First-principles data

## CdGeIrO<sub>6</sub> (P-31c)
r²SCAN results
splitting between the top valence band and the next same-spin band: 0.00 eV

## LaCrUO<sub>6</sub> (P-31c)
r2SCAN+U results
splitting between the top valence band and the next same-spin band: 0.00 eV